DFT results

amorphous SiO2 with 4.1 OH per nm², O atom (in a molecule with no bond to the surface; bonded to H and C; donating an H bond to O) of intact adsorbed CF3COOH, coverage 0.69 per nm² / r²SCAN on r²SCAN+rVV10 geometries (remark: one small patch, and a learned potential made the glass; the surface is metastable, as it has a lower form) / net Bader charge of the oxygen atom in the ground state: -1.24 e / q_Bader(O) with the core hole (hole charge included): -0.91 e / Bader electron gain ΔN of the adsorbate in response to core ionization (overestimates the transferred charge): 0.10